First-principles data

PBEsol0 run on HfTi₂O₆ (C222) finished: calculated bandgap energy = 6.05 eV
r2SCAN run on TiNbGe₂ (Cmmm), -1% biaxial strain in the (001) plane finished: cell volume per atom = 16.2 Å3/atom